First-principles data

At the golden rule with model ε(q) on k·p from HSE with spin-orbit coupling, exact exchange interpolated by composition level, GaIn₃Sb₄ at a strain of −0.5% shows a direct hole Auger coefficient Cp (log10) of -26.39 cm⁶/s.